[PW6B95-D3(BJ)//ωB97X-D3(BJ)] vapor-phase conversion of Zn(C2H5)2 and OH into Zn(C2H4)(C2H5) and H2O by an abstraction mechanism: H(products) − H(reactants) at 298 K = -104.7 kJ/mol
[r²SCAN+rVV10//rev-vdW-DF2] CH3CH(CH3)NH2(ads) on NiSi(111) with Ni/Si termination (remark: the same calculation in rev-vdW-DF2 missed its lab check): E_ads (negative if bound) = -1.80 eV, formation energy referenced to gas-phase CH4, NH3 and H2 = 0.54 eV
[RPA+rSE@PBEsol//r²SCAN+rVV10] AlMe3 adsorbed on bare bixbyite Y2O3(111), coverage 0.52 × 10¹⁴ cm⁻², molecular state (remark: not checked against measurements; counts from the monomer, though the vapour can be largely dimers): adsorption energy E_ads (negative = exothermic) = -2.78 eV
[HSE06 on r²SCAN+rVV10 geometries] wurtzite Al0.75Sc0.25N doped with 8.33% La on the cation sites, (0001) epitaxial film, +1% biaxial strain, alloy modeled by one Al32Sc12La4N48 SQS, polarization reversal of 48 formula units along the lowest path found without constraints: theoretical bandgap energy (at the transition state) = 3.54 eV